{"compound": "one H atom in Pd(100) (substitutional site, top surface layer)", "system": "H sitting off-center within the vacancy, E_f of the vacancy included", "method": "r2SCAN+rVV10 on rescaled rev-vdW-DF2 geometries", "remark": "the same calculation in rev-vdW-DF2 missed its lab check on pure metals", "substitution energy (H taken from gaseous ½ H2, Pd returned to solid Pd) [eV]": 0.12, "segregation energy (from the like site 3.9 Å deep, negative if this site is favored) [eV]": -0.77}
{"compound": "Cu-site K in amorphous Cu₅₀Ta₅₀", "system": "averaged over the different sites", "method": "RPBE on r2SCAN geometries", "remark": "not checked against measurements; a learned potential made the glass; only 2 sites gave a value", "substitution energy (against bulk K and bulk Cu) [eV]": 5.11}
{"compound": "Rh in place of one Si atom 0.5 Å below the Si/Ti-terminated C54-TiSi2(131) surface", "system": "axes a < b < c", "method": "BEEF-vdW on rescaled rev-vdW-DF2 geometries", "remark": "the same calculation in rev-vdW-DF2 missed its lab check on pure metals; metastable, as a structure with a displaced host atom lies lower", "substitution energy (Rh taken from solid Rh, Si returned to solid Si) [eV]": -0.22, "segregation energy (from the like site 4.6 Å deep, negative if this site is favored) [eV]": -1.22}
{"compound": "Zr-site Ge in amorphous Ni₅₀Zr₅₀", "system": "averaged over the different sites", "method": "DFT-r2SCAN", "remark": "not checked against measurements; a learned potential made the glass; only 2 sites gave a value", "substitution energy (against bulk Ge and bulk Zr) [eV]": -0.68}
{"compound": "substitutional scandium impurity on a host site 0.8 Å below the stepped (101̄5) face of ruthenium", "method": "BEEF-vdW on rescaled rev-vdW-DF2 geometries", "remark": "the same calculation in rev-vdW-DF2 missed its lab check on pure metals", "substitution energy (Sc taken from solid Sc, Ru returned to solid Ru) [eV]": -1.79, "segregation energy (from the like site 3.9 Å deep, negative if this site is favored) [eV]": -1.18}
{"compound": "Ta-site Ga in amorphous Cu₅₀Ta₅₀", "system": "averaged over the different sites", "method": "RPBE on r2SCAN geometries", "remark": "not checked against measurements; a learned potential made the glass; only 2 sites gave a value", "substitution energy (against bulk Ga and bulk Ta) [eV]": -0.20}
{"compound": "one Ag atom in Ti(0001) (substitutional site, top surface layer)", "method": "BEEF-vdW on rescaled rev-vdW-DF2 geometries", "remark": "the same calculation in rev-vdW-DF2 missed its lab check on pure metals; magnetic, but relaxed without spin", "substitution energy (Ag taken from solid Ag, Ti returned to solid Ti) [eV]": -0.57, "segregation energy (from the like site 4.5 Å deep, negative if this site is favored) [eV]": -0.90}
{"compound": "Al_Ta defect at a depth of 0.6 Å in N-terminated ε-TaN(101̄1)", "method": "r2SCAN+rVV10 on rescaled rev-vdW-DF2 geometries", "remark": "the same calculation in rev-vdW-DF2 missed its lab check on pure metals", "substitution energy (Al taken from solid Al, Ta returned to solid Ta) [eV]": 0.34, "segregation energy (from the like site 3.7 Å deep, negative if this site is favored) [eV]": -1.61}
{"compound": "Ir substituting for one Ni atom at a depth of 0.7 Å in Si-terminated NiSi₂(111)", "method": "r2SCAN+rVV10 on rescaled rev-vdW-DF2 geometries", "remark": "the same calculation in rev-vdW-DF2 missed its lab check on pure metals", "substitution energy (Ir taken from solid Ir, Ni returned to ferromagnetic solid Ni) [eV]": -0.52, "segregation energy (from the like site 3.8 Å deep, negative if this site is favored) [eV]": 0.18}
{"compound": "Pd in place of one Rh atom 0.5 Å below the Si-terminated MnP-type RhSi(011) surface", "system": "axes b < a < c", "method": "BEEF-vdW on rescaled rev-vdW-DF2 geometries", "remark": "the same calculation in rev-vdW-DF2 missed its lab check on pure metals", "substitution energy (Pd taken from solid Pd, Rh returned to solid Rh) [eV]": 0.30, "segregation energy (from the like site 3.3 Å deep, negative if this site is favored) [eV]": -0.21}
{"compound": "W-site In in amorphous W₂C", "system": "averaged over the different sites", "method": "PBEsol on r2SCAN geometries", "remark": "not checked against measurements; a learned potential made the glass", "substitution energy (against bulk In and bulk W) [eV]": 1.92}
{"compound": "Zr-site Re in amorphous ZrB₂", "system": "averaged over the different sites", "method": "PBEsol on r2SCAN geometries", "remark": "not checked against measurements; a learned potential made the glass", "substitution energy (against bulk Re and bulk Zr) [eV]": 1.67}